compound; space group; case; method; remark; magnetization M [μ_B/atom]; measured
VNbS4 (vanadium niobium sulfide); -; isolated sheet, uniaxial Δa/a0 = +1%, with a the shortest lattice vector; WC; -; 0.2; -
tetragonal HfVN2 (hafnium vanadium nitride); P4/mmm; -; DFT-PBE; not the ground state; 0.4; -
trigonal Li6Cr2MnF18 (lithium chromium manganese fluoride); P-3m1; -; PBE+U; -; 0.3; -
ilmenite-type CoMnO3; -; +3% axial strain in the [0001] direction; AM05; -; 0.0; unstrained CoMnO3 (ilmenite, R-3): saturation moment per atom = 0.144 μB (extrapolated to 0 K and infinite field)